Calculated properties

RhNa<sub>3</sub>Cl<sub>6</sub> in P-31c, No. 163 by r2SCAN -> formation enthalpy -1.60 eV per atom [expt.: RhNa3Cl6 (phase not stated): formation enthalpy -1555.2 kJ/mol]